First-principles data

- rubidium silver fluoride RbAgF₃ in I4/mcm, tetragonal: DFT-r2SCAN Im ε_inter at ħω = 3 eV 0.02, Im ε_inter at ħω = 5 eV 0.13
- thallium silver technetium chloride TlAgTcCl₆ in P3̄1c, trigonal: r2SCAN+rVV10 formation energy per atom -1.01 eV/atom
- Zr₂MoPt intermetallic in P4/mmm, tetragonal: DFT-r2SCAN mean atomic volume 18.5 Å³ per atom
- Zr₄Mo₃ intermetallic in P6/mmm, hexagonal: DFT-r2SCAN Fermi-level DOS projected onto Zr 4d orbitals (per eV per Zr atom) 0.87, Fermi-level DOS projected onto Mo 4d orbitals (per eV per Mo atom) 0.74
- magnesium iron oxide Mg₃FeO₄ in P1̄, triclinic: DFT-HSE06 max. abs. magnetic moment per Fe atom (within atomic spheres) 3.46 μB
- lanthanum uranium sulfide La₆US₁₂ in R3̄, rhombohedral: r2SCAN+rVV10 formation energy per atom -2.26 eV/atom
- rubidium sodium thallium fluoride Rb₂NaTlF₆ in Fm3̄m, cubic: DFT-r2SCAN E above hull 0.0 meV/atom, atomisation energy per atom 3.67 eV/atom, density ρ 5.01 g/cc, E_form (SOC) -2.662 eV/atom
- CrRu₂Zn intermetallic in P4/mmm, tetragonal: DFT-r2SCAN Zn quadrupolar asymmetry parameter η_Q 0.00, magnitude of the Zn quadrupole coupling constant 1.81 MHz, highest NQR transition frequency for Zn 0.543 MHz